[HSE06 hybrid DFT] Hf4Zr2CoBi2 (space group Amm2): density of states within about 0.4 eV of the Fermi energy = 0.502 states/eV per atom